Computed values

DFT (r2SCAN) gives orthorhombic Mg2Rh2B (space group Cmmm) an avg. Im ε_inter for λ from 800 to 2500 nm of 22.

DFT (r2SCAN) predicts that SrRh6Se8 (space group R-3) has an average Bader charge of Sr of 1.52 e, an average Bader charge of Rh of 0.23 e and an average Bader charge of Se of -0.36 e.

r2SCAN+rVV10 shifted to the HSE06 gap gives trigonal KGaPaCl6 (space group P-31c) an ordinary-ray index of refraction at a wavelength of 589 nm of 1.74 and a refractive index n in the crystallographic c direction at λ = 589 nm of 1.69.

r2SCAN+rVV10 predicts that orthorhombic Fr5AuH4 (space group Immm) has an electron effective mass along the a axis of 0.28 m_e, an effective electron mass in the b direction of 0.50 m_e and an electron effective mass along the c axis of 3.3 m_e.

r2SCAN+rVV10 predicts that AgBiSn2Se4 (space group P2/m) (remark: metallic, and in good metals electrons carry most of the heat) has a B/G of 2.54, a longitudinal acoustic velocity of 3.62 km s⁻¹, a transverse speed of sound of 1.84 km s⁻¹, an average speed of sound of 2.06 km s⁻¹, a Debye temperature θD of 208 K and an amorphous limit of the lattice thermal conductivity of 0.47 W/m-K.

r2SCAN+U predicts that triclinic NaMnCm3Ti3O12 (space group P1) has a crystallographic density Dx of 8.08 g/cc, a total magnetic moment of 0.00 μB per formula unit and a heat of formation with spin-orbit effects included of -3.239 eV per atom.

r2SCAN+rVV10 gives tetragonal K7O2ICl2 (space group I4/mmm) a mean Bader atomic volume of potassium of 22.0 Å3, a mean Bader atomic volume of oxygen of 20.4 Å3, a mean Bader atomic volume of iodine of 55.2 Å3 and a mean Bader atomic volume of chlorine of 42.8 Å3.

r2SCAN+rVV10 gives triclinic C10H18CuN4O14P4 (space group P-1) a formation enthalpy of -0.84 eV per atom.

DFT (r2SCAN) gives LiGeSbSe3 (space group P3m1) a convex hull distance ΔE_hull of 64 meV per atom, a cohesive energy of 3.11 eV per atom, a crystallographic density Dx of 5.22 g/cc and a heat of formation with spin-orbit effects included of -0.505 eV per atom.

DFT (r2SCAN) gives triclinic Mn3Se4 (space group P-1) a n(Mn 3d) per atom summed over filled states of 5.3, a Mn 3d-band center vs. EF (occupied states) of -3.23 eV, a n(Se 4p) per atom summed over filled states of 4.8 and a Se 4p-band center vs. EF (occupied states) of -3.00 eV.

r2SCAN+rVV10 predicts that monoclinic NaAcSiSe4 (space group P2_1/m) has a volume of 27.6 Å³ per atom.

DFT (r2SCAN) predicts that monoclinic FeNi6Pd2 (space group C2/m) has a bulk modulus of 203 GPa.

DFT (r2SCAN) predicts that orthorhombic BaPtZn (space group Pnma) has a position of the reflectivity dip of 490 nm and a minimum reflectance of the dip of 39 %.

DFT (r2SCAN) gives orthorhombic Y6Rh5Cu (space group Cmmm) an yttrium 4d density of states at the Fermi energy per eV per yttrium atom of 0.43, a rhodium 4d density of states at the Fermi energy per eV per rhodium atom of 0.45 and a copper 3d density of states at the Fermi energy per eV per copper atom of 0.11.

r2SCAN+U gives monoclinic InVSbO6 (space group C2/c) a size of the V NMR quadrupolar coupling CQ of 8.58 MHz, a highest nuclear quadrupole resonance frequency of vanadium of 1.84 MHz, an EFG tensor eigenvalue Vzz for Sb of -7.52 ×10²¹ V/m², a Sb quadrupolar asymmetry parameter ηQ of 0.71, a size of the Sb NMR quadrupolar coupling CQ of 98.7 MHz and a highest nuclear quadrupole resonance frequency of antimony of 27.4 MHz.

DFT (r2SCAN) gives orthorhombic Mg5ZnGa6 (space group Immm) a bulk modulus of 57 GPa.

r2SCAN+U predicts that monoclinic Ag5Mn2F12 (space group C2/m) has a valence-band effective DOS at room temperature of 1.2e+20 per cm³, a valence-band separation Ev1 − Ev2 within the VBM spin channel of 0.31 eV and an energy spacing ΔE between the α- and β-spin valence-band tops of 0.28 eV.

r2SCAN+rVV10 predicts that double perovskite Cs2LiLuCl6 has an average Bader charge of Cs of 0.87 e, an average Bader charge of Li of 0.92 e, an average Bader charge of Lu of 2.13 e and an average Bader charge of Cl of -0.80 e.

DFT (r2SCAN) predicts that orthorhombic La2LuSbO7 (space group Imma) has a formation enthalpy of -3.20 eV per atom.

DFT (r2SCAN) gives monoclinic Li3Cm(BO3)2 (space group P2_1/c) a total magnetic moment of 0.00 μB per formula unit.

DFT (r2SCAN) gives tetragonal TiRh3Al2 (space group P4/mmm) an imaginary part of the interband dielectric function at 0.5 eV of 28, an imaginary part of the interband dielectric function at 0.75 eV of 27, an imaginary part of the interband dielectric function at 1 eV of 28, an imaginary part of the interband dielectric function at 1.25 eV of 24, an imaginary part of the interband dielectric function at 1.5 eV of 19 and an imaginary part of the interband dielectric function at 2 eV of 14.

DFT (r2SCAN) gives monoclinic SrPd3P (space group Cm) a mean Bader atomic volume of strontium of 17.7 Å3, a mean Bader atomic volume of palladium of 20.5 Å3 and a mean Bader atomic volume of phosphorus of 15.5 Å3.

DFT (r2SCAN) gives tetragonal SrZnIn6 (space group P4/mmm) a strontium 4d density of states at the Fermi energy per eV per strontium atom of 0.23, a zinc 3d density of states at the Fermi energy per eV per zinc atom of 0.005, an indium 5s density of states at the Fermi energy per eV per indium atom of 0.058 and an indium 5p density of states at the Fermi energy per eV per indium atom of 0.25.

DFT (r2SCAN) gives VCoPt6 (space group P4/mmm) a C11 of 405 GPa, a C12 of 149 GPa, a C13 of 199 GPa, a C33 of 361 GPa, a C44 of 135 GPa and a C66 of 80.1 GPa.

DFT (r2SCAN) predicts that hexagonal ScTaB4 (space group P6/mmm) has an EFG tensor eigenvalue Vzz for Sc of 2.10 ×10²¹ V/m², a Sc quadrupolar asymmetry parameter ηQ of 0.00, a size of the Sc NMR quadrupolar coupling CQ of 11.2 MHz, a highest nuclear quadrupole resonance frequency of scandium of 2.39 MHz, an EFG tensor eigenvalue Vzz for Ta of 5.80 ×10²¹ V/m² and a Ta quadrupolar asymmetry parameter ηQ of 0.00.

r2SCAN+rVV10 predicts that monoclinic KHPo (space group Pm) has an EFG tensor eigenvalue Vzz for Po of 173 ×10²¹ V/m² and a Po quadrupolar asymmetry parameter ηQ of 0.07.

DFT (r2SCAN) gives hexagonal Y10Ga3Te3 (space group P-62m) a volume of 26.8 Å³ per atom.

DFT (r2SCAN) gives orthorhombic NbReSi (space group Ima2) a C11 of 298 GPa, a C12 of 224 GPa, a C13 of 205 GPa, a C22 of 416 GPa, a C23 of 166 GPa and a C33 of 447 GPa.

r2SCAN+rVV10 gives C12H14CoN4O5Se2 (space group P-1) a n(Co 3d) per atom summed over filled states of 7.2, a Co 3d-band center vs. VBM (occupied states) of -2.06 eV, a n(C 2p) per atom summed over filled states of 2.5, a C 2p-band center vs. VBM (occupied states) of -5.73 eV, a n(O 2p) per atom summed over filled states of 4.8 and an O 2p-band center vs. VBM (occupied states) of -5.08 eV.

DFT (r2SCAN) gives orthorhombic Mg3Ni2Ga3 (space group Cmcm) a position of the reflectivity dip of 460 nm and a minimum reflectance of the dip of 53 %.

DFT (r2SCAN) predicts that orthorhombic Sr3Au2In3 (space group Cmcm) has a real permittivity ε′ at 633 nm of -5.0 and an Im(ε) at 633 nm of 15.

DFT (r2SCAN) predicts that tetragonal WFeRhPt (space group I-4m2) has an imaginary part of the interband dielectric function at 0.5 eV of 19, an imaginary part of the interband dielectric function at 0.75 eV of 29, an imaginary part of the interband dielectric function at 1 eV of 34, an imaginary part of the interband dielectric function at 1.25 eV of 32, an imaginary part of the interband dielectric function at 1.5 eV of 33 and an imaginary part of the interband dielectric function at 2 eV of 33.